Computed values

We ran r2SCAN on HSE06 geometries on Ta on Si's site in diamond cubic Si in Fd-3m (charge 0, spin 1/2, about D2d symmetry, nucleus: Si with 4 Si at 2.35 to 2.36 Å, 5.98 Å from the atom with the most spin, mean of 8 alike) and found that its spin density integrated over the atom's Voronoi cell is 0.004 electrons.